{"compound": "single Mg atom on freestanding pristine monolayer InSe", "system": "where it lands", "method": "r²SCAN+rVV10", "remark": "this method missed its lab check", "distance from the sheet's mid-plane [Å]": 4.27}